Simulation summary

Compound & Symmetry & Case & Theory & QTAIM charge of the O atom with the defect in the 0 charge state [e] \\
\hline
Ge4Se3S & P-1 & O on S's site, an ordered alloy & r2SCAN+rVV10 & -1.26 \\